Calculated properties

| crystal | symmetry | system | functional | remark | result |
|---|---|---|---|---|---|
| monoclinic ZrO2 | - | defect pair of N at the O position and Al at the Zr position, charge +1, spin 1/2, on the O site with 3 Zr at a mean 2.09 Å, about C1 symmetry, nucleus: O with 3 Zr at 2.03 to 2.19 Å, 2.84 Å from the atom with the most spin | HSE06 | this charge is never the stable one | ¹⁷O isotropic hyperfine coupling constant -6.27 MHz; ¹⁷O anisotropic hfi parameter (A∥ − a)/2 -3.11 MHz; ¹⁷O NQCC 0.81 MHz; asymmetry parameter of the electric-field-gradient (EFG) tensor 0.71; spin density integrated over the atom's Voronoi cell 0.018 electrons; s-orbital spin population in the atom's PAW sphere 0.001 electrons |
| beta-Ga2O3 | C2/m | C on O's site next to Fe on Ga's site, charge +1, spin 2, on the Ga site with 6 O at a mean 2.00 Å and the O site with 3 Ga at a mean 1.87 Å, about Cs symmetry, nucleus: O with 2 Ga at 1.84 to 1.95 Å and 1 Fe at 1.93 Å, 1.93 Å from the atom with the most spin, mean of 2 alike | PBEsol on HSE06 geometries | may be spin-contaminated | ¹⁷O isotropic hyperfine coupling constant -15.6 MHz; ¹⁷O anisotropic hfi parameter (A∥ − a)/2 2.21 MHz; ¹⁷O NQCC 3.86 MHz; spin density integrated over the atom's Voronoi cell 0.163 electrons |
| alpha-Al2O3 | R-3c | Ta at the Al position, charge -3, spin 1/2, about C1 symmetry, nucleus: O with 3 Al at 1.75 to 1.89 Å and 1 Ta at 2.10 Å, 2.1 Å from the atom with the most spin | HSE06 | this charge is never the stable one | ¹⁷O isotropic hyperfine coupling constant -1.05 MHz; ¹⁷O anisotropic hfi parameter (A∥ − a)/2 -7.54 MHz; ¹⁷O NQCC 2.61 MHz; asymmetry parameter of the electric-field-gradient (EFG) tensor 0.30; spin density integrated over the atom's Voronoi cell 0.065 electrons; spin-up minus spin-down p occupation in the atom's PAW sphere 0.026 electrons |
| zircon-type HfSiO4 | - | defect pair of a vacant O site and Ti at the Hf position, charge -1, spin 1/2, about Cs symmetry, nucleus: O with 1 Si at 1.68 Å and 2 Hf at 2.13 to 2.21 Å, 4.47 Å from the atom with the most spin | HSE06 | - | ¹⁷O isotropic hyperfine coupling constant 2.66 MHz; ¹⁷O anisotropic hfi parameter (A∥ − a)/2 0.36 MHz; ¹⁷O NQCC -2.58 MHz; asymmetry parameter of the electric-field-gradient (EFG) tensor 0.89; spin density integrated over the atom's Voronoi cell -0.003 electrons; spin-up minus spin-down p occupation in the atom's PAW sphere -0.002 electrons |
| monoclinic HfO2 | - | defect pair of Ca at the Hf position and C at the O position, charge -1, spin 1/2, on the O site with 3 Hf at a mean 2.08 Å, about C1 symmetry, nucleus: O with 4 Hf at 2.11 to 2.23 Å, 2.69 Å from the atom with the most spin | DD-PBE0 on HSE06 geometries | - | ¹⁷O isotropic hyperfine coupling constant -5.88 MHz; ¹⁷O anisotropic hfi parameter (A∥ − a)/2 -1.96 MHz; ¹⁷O NQCC -0.90 MHz; spin density integrated over the atom's Voronoi cell 0.013 electrons |
| alpha-quartz GeO2 | - | defect pair of N at the O position and N at the O position, charge -1, spin 1/2, about C1 symmetry, nucleus: O with 2 Ge at 1.72 to 1.79 Å, 5.78 Å from the atom with the most spin | PBEsol on HSE06 geometries | this charge is never the stable one | ¹⁷O isotropic hyperfine coupling constant -10.9 MHz; ¹⁷O anisotropic hfi parameter (A∥ − a)/2 -1.51 MHz; ¹⁷O NQCC -7.87 MHz; spin density integrated over the atom's Voronoi cell 0.010 electrons |
| C-type Y2O3 | - | Bi at the Y position, charge +1, spin 1/2, on the Y site with 6 O at a mean 2.28 Å, about S6 symmetry, nucleus: O with 1 Bi at 2.26 Å and 3 Y at 2.29 to 2.37 Å, 2.26 Å from the atom with the most spin, mean of 6 alike | DD-PBE0 on HSE06 geometries | this charge is never the stable one | ¹⁷O isotropic hyperfine coupling constant -41.4 MHz; ¹⁷O anisotropic hfi parameter (A∥ − a)/2 -20.4 MHz; ¹⁷O NQCC -4.26 MHz; spin density integrated over the atom's Voronoi cell 0.124 electrons |
| α-quartz SiO2 | - | Te at the O position, charge +1, spin 1/2, about C1 symmetry, nucleus: O with 2 Si at 1.62 to 1.63 Å, 3.12 Å from the atom with the most spin | PBEsol on HSE06 geometries | - | ¹⁷O isotropic hyperfine coupling constant -21.6 MHz; ¹⁷O anisotropic hfi parameter (A∥ − a)/2 -5.97 MHz; ¹⁷O NQCC -5.06 MHz; spin density integrated over the atom's Voronoi cell 0.053 electrons |
| B1 MgO | - | Zn at the Mg position, charge +1, spin 1/2, about D2h symmetry, nucleus: O with 5 Mg at 2.09 to 2.11 Å and 1 Zn at 2.13 Å, 2.94 Å from the atom with the most spin, mean of 2 alike | HSE06 | - | ¹⁷O isotropic hyperfine coupling constant 3.92 MHz; ¹⁷O anisotropic hfi parameter (A∥ − a)/2 -2.74 MHz; ¹⁷O NQCC -1.53 MHz; asymmetry parameter of the electric-field-gradient (EFG) tensor 0.03; spin density integrated over the atom's Voronoi cell 0.012 electrons; spin-up minus spin-down p occupation in the atom's PAW sphere 0.012 electrons |
| tetragonal TiSrO3 | - | Mn at the Ti position, charge 0, spin 3/2, about C1 symmetry, nucleus: O with 1 Mn at 1.88 Å, 1 Ti at 2.04 Å and 3 Sr at 2.65 to 2.78 Å, 1.88 Å from the atom with the most spin | DD-PBE0 on HSE06 geometries | some of the distortion may be the host's own; its structure isn't quite that of the measured centre | ¹⁷O isotropic hyperfine coupling constant -0.03 MHz; ¹⁷O anisotropic hfi parameter (A∥ − a)/2 3.71 MHz; ¹⁷O NQCC -4.83 MHz; spin density integrated over the atom's Voronoi cell 0.032 electrons |
| hexagonal La2O3 | P-3m1 | Ti at the La position, charge 0, spin 1/2, about Cs symmetry, nucleus: O with 1 Ti at 1.98 Å and 3 La at 2.36 to 2.37 Å, 1.98 Å from the atom with the most spin | HSE06 | - | ¹⁷O isotropic hyperfine coupling constant 0.59 MHz; ¹⁷O anisotropic hfi parameter (A∥ − a)/2 -6.01 MHz; spin density integrated over the atom's Voronoi cell 0.035 electrons; spin-up minus spin-down p occupation in the atom's PAW sphere 0.016 electrons |
| rutile (TiO2) | - | Os at the Ti position, charge +3, spin 1/2, about D2h symmetry, nucleus: O with 1 Os at 1.88 Å and 2 Ti at 2.07 to 2.09 Å, 1.88 Å from the atom with the most spin, mean of 4 alike | HSE06 | - | ¹⁷O isotropic hyperfine coupling constant -3.37 MHz; ¹⁷O anisotropic hfi parameter (A∥ − a)/2 -14.4 MHz; ¹⁷O NQCC -2.38 MHz; asymmetry parameter of the electric-field-gradient (EFG) tensor 0.22; spin density integrated over the atom's Voronoi cell 0.076 electrons; s-orbital spin population in the atom's PAW sphere 0.001 electrons |